Within r²SCAN + SOC, CuGaO3SSr2 (P4/nmm) (remark: The undoped crystal's own electrons and holes change the coefficient by 10 μV/K or more up to 10¹⁸ per cm³ at 900 K, and the second set's often at heavier doping and lower temperature too. Those values hang on the gap, and on giving electrons and holes the same relaxation time. r2SCAN usually makes a gap too narrow. HSE06 gives these bands a gap of 2.05 eV) is found to have an undoped electrical conductivity over relaxation time along the a axis at 600 K of 8.4e-05 ×10¹⁸ per Ω m s, an undoped electrical conductivity over relaxation time along the a axis at 900 K of 0.0065 ×10¹⁸ per Ω m s, an intrinsic c-axis conductivity normalised by the relaxation time τ at 600 K of 3.3e-05 ×10¹⁸ per Ω m s and an intrinsic c-axis conductivity normalised by the relaxation time τ at 900 K of 0.0021 ×10¹⁸ per Ω m s.
MgN2Ti (R-3m) was studied in HSE06 + SOC, where its undoped electrical conductivity over relaxation time along the a axis at 600 K equals 4.5e-05 ×10¹⁸ per Ω m s, its undoped electrical conductivity over relaxation time along the a axis at 900 K equals 0.0054 ×10¹⁸ per Ω m s, its intrinsic c-axis conductivity normalised by the relaxation time τ at 600 K equals 2.1e-05 ×10¹⁸ per Ω m s and its intrinsic c-axis conductivity normalised by the relaxation time τ at 900 K equals 0.0028 ×10¹⁸ per Ω m s.
Within r²SCAN + SOC, S2Sn (R-3m) is found to have a σ/τ at zero doping and T = 900 K of 0.00078 ×10¹⁸ per Ω m s.
Within r²SCAN + SOC, Tl4GeS4 (Cc) is found to have an undoped electrical conductivity over relaxation time along the best-conducting direction at 900 K of 0.00021 ×10¹⁸ per Ω m s, an undoped electrical conductivity over relaxation time along the second principal axis at 900 K of 0.00018 ×10¹⁸ per Ω m s and a smallest principal value of intrinsic σ/τ at 900 K of 0.00014 ×10¹⁸ per Ω m s.
Br3CsHg (P3121) was studied in r²SCAN + SOC, where its σ/τ at zero doping and T = 900 K equals 0.00064 ×10¹⁸ per Ω m s.
Within r²SCAN + SOC, Ba2Sn (Pnma) (remark: The undoped crystal's own electrons and holes change the coefficient by 10 μV/K or more up to 10¹⁹ per cm³ at 600 K and up to 10²⁰ at 900 K, and the second set's often at heavier doping and lower temperature too. Those values, of which some even have their sign reversed, hang on the gap, and on giving electrons and holes the same relaxation time. r2SCAN usually makes a gap too narrow. HSE06 gives these bands a gap of 0.38 eV) is found to have an undoped electrical conductivity over relaxation time along the a axis at 300 K of 0.0054 ×10¹⁸ per Ω m s, an undoped electrical conductivity over relaxation time along the a axis at 600 K of 0.16 ×10¹⁸ per Ω m s, an undoped electrical conductivity over relaxation time along the a axis at 900 K of 0.72 ×10¹⁸ per Ω m s, a ratio of b-axis electrical conductivity to relaxation time at 300 K without doping of 0.022 ×10¹⁸ per Ω m s, a ratio of b-axis electrical conductivity to relaxation time at 600 K without doping of 0.54 ×10¹⁸ per Ω m s and a ratio of b-axis electrical conductivity to relaxation time at 900 K without doping of 1.9 ×10¹⁸ per Ω m s.
Ag2BaS4Sn (I222) was studied in r²SCAN + SOC (remark: The undoped crystal's own electrons and holes change the coefficient by 10 μV/K or more up to 10¹⁸ per cm³ at 900 K, and the second set's often at heavier doping and lower temperature too. Those values hang on the gap, and on giving electrons and holes the same relaxation time. r2SCAN usually makes a gap too narrow. HSE06 gives these bands a gap of 1.38 eV), where its σ/τ at zero doping and T = 600 K equals 0.0010 ×10¹⁸ per Ω m s and its σ/τ at zero doping and T = 900 K equals 0.025 ×10¹⁸ per Ω m s.
Within r²SCAN + SOC, ordered GaSb0.25As0.75 (P-43m) (remark: The undoped crystal's own electrons and holes change the coefficient by 10 μV/K or more up to 10¹⁸ per cm³ at 600 K and up to 10¹⁹ at 900 K, and the second set's often at heavier doping and lower temperature too. Those values, of which some even have their sign reversed, hang on the gap, and on giving electrons and holes the same relaxation time. r2SCAN usually makes a gap too narrow. HSE06 gives these bands a gap of 0.69 eV) is found to have a σ/τ at zero doping and T = 300 K of 0.0012 ×10¹⁸ per Ω m s, a σ/τ at zero doping and T = 600 K of 0.084 ×10¹⁸ per Ω m s and a σ/τ at zero doping and T = 900 K of 0.43 ×10¹⁸ per Ω m s.